First-principles data

Crystal	Symmetry	Case	Theory	Result
CaU2O2Cl10	#2	(001) face	HSE06, as a correction to r2SCAN+rVV10	HSE06 ionisation potential (IP) 8.88 eV
Y2Hf2O7	Ama2	(110) surface, against: InP	HSE06, as a correction to r2SCAN	HSE06 ionisation potential (IP) 7.39 eV; E_vac − E_C (HSE06) 1.85 eV